Simulation summary

compound & space group & functional & calculated band gap [eV] \\
\hline
LiMgGa3SiTe2Se6 & P1, #1 & r²SCAN+rVV10 & 2.40 \\
Ta4GaC3 & P63/mmc, #194 & DFT-r2SCAN & 0.00 \\